Computed values

vdW-DF3-opt2 predicts that a (010) film of ScPdAu4 (about 9 Å thick (on the ordered crystal's own axes)) has a work function φ of 5.16 eV.

r2SCAN meta-GGA gives the (10-10) face of Al3CrLa2 in P6_3/mmc, hexagonal (9.9 Å thick film) a work function φ of 2.78 eV.

HSE06 hybrid DFT gives the neutral Hf vacancy (V(Hf)) (site 2 of 4) in a sheet of Hf4S7Se (36-atom simulation cell) (remark: doubtful) a work function φ of 6.78 eV.

r2SCAN meta-GGA predicts that a sheet of Ta2HfTe6 in C2/m, monoclinic (1L nanosheet) has a work function φ of 4.67 eV.

DFT (PBEsol) gives the (010) face of RaN2 in C2/c, monoclinic (4.5 Å thick film) a work function φ of 1.54 eV.

HSE06 hybrid DFT gives a (0001) film of Al2Cu2Ni (thickness t ≈ 10 Å (ordered-cell indices)) a work function φ of 4.28 eV.

r2SCAN meta-GGA gives the (11-20) surface of Hf2CSe in P63/mmc (6.8 Å film) a work function φ of 3.79 eV.

r2SCAN meta-GGA predicts that the (100) face of Al4Fe3 in I4/mmm, tetragonal (5.9 Å thick film) (remark: doubtful) has a work function φ of 4.12 eV.

DFT (PBEsol) gives the (100) face of FeTlSe2 in C2/m, monoclinic (5.1 Å thick film) a work function φ of 4.05 eV.

DFT (PBEsol) predicts that Bi substituting for Te (next to 2 Hf and 1 Pt) in a sheet of Hf2PtSe4Te2 (1 in 10) (remark: doubtful) has a work function φ of 4.59 eV.

mBEEF predicts that the (10-10) face of Al3ZnLa3Si2 in P-62m, hexagonal (12.5 Å thick film) has a work function φ of 2.52 eV.

r2SCAN meta-GGA gives the (110) face of Cu4BaP2 in C2/m, monoclinic (11.4 Å thick film) a work function φ of 4.44 eV.